First-principles data

Formula, Symmetry, System, Theory, Remark, Result
Mg3HgS4, Pmn21, interstitial Mg, r2SCAN with HSE06 band edges, further charges may be stable, emission width at 300 K (hole capture at charge 0) 0.57 eV
K2GeAs2, Ibam, Ge-site Ni (NiGe), r2SCAN+rVV10 with HSE06 band edges, -, emission width at 300 K (hole capture at charge -1) 0.29 eV
Ag2HgI4, P-42m, Sr on Ag's site, HSE06, further charges may be stable, transition level above valence band (+1/-1) 1.51 eV; transition level below conduction band (+1/-1) 0.52 eV
BaPbSi2O6 (110) surface, Cmcm, "Pb-terminated, with 2 O beneath, from the bulk band edges", HSE06, -, electron affinity 1.34 eV
GaNH2, P3m1, -, r2SCAN+rVV10, -, formation energy -0.36 eV per atom
double perovskite Sr2CaTeO6 (001) surface, -, "terminated by 2 O, with CaTe beneath, from the bulk band edges", HSE06, -, electron affinity 1.28 eV
Li2CoSnS4 (010) surface, Pc, "S-terminated, with LiCoS beneath, from the bulk band edges", r2SCAN, -, electron affinity 4.35 eV
TlYbS2 (10-11) surface, R-3m, "terminated by a half-occupied layer of Tl, with S beneath", r2SCAN, -, tensile surface stress averaged over directions 0.5 N/m